DFT results

amorphous SiO2 with 4.1 OH/nm², band of the antisymmetric C-H stretch of CH3 bonded to C (2 modes per cell) at the reacting site before the step O-H* + O-Si(nPr)Cl2* → (O)2Si(nPr)Cl* + HCl (earlier: Si(nPr)Cl3 binds at O-H and loses Cl as HCl), 1.5 nm² per periodic cell by rev-vdW-DF2 (remark: not checked against measurements; one small patch, and a learned potential made the glass) → surface-normal component of the infrared intensity per cell 8.0 km/mol
ferroelectric orthorhombic hafnium(IV) oxide, nitrogen–silicon complex (N_O–Si_Hf), charge 0, spin 1/2, on the O site with 3 Hf at a mean 2.10 Å, about C1 symmetry, nucleus: O with 3 Hf at 2.01 to 2.16 Å, 2.88 Å from the atom with the most spin by HSE06 hybrid DFT (remark: this charge is never the stable one; the electron may be partly the host's own) → ¹⁷O A_iso -5.94 MHz, axial component of the ¹⁷O hyperfine tensor, (A∥ − A_iso)/2 -2.83 MHz, ¹⁷O CQ 1.96 MHz, nuclear quadrupole coupling asymmetry η 0.83, spin-up minus spin-down electron count in the atom's Voronoi cell 0.015 electrons, spin-up minus spin-down s occupation in the atom's PAW sphere 0.001 electrons